DFT results

With VASP (PBEsol), we obtain for GaAs subjected to +0.15% strain with Ge impurities at a density of 4×10¹³ cm⁻³ (remark: the next with an even envelope) an energy gap to the next level of 4.96 meV.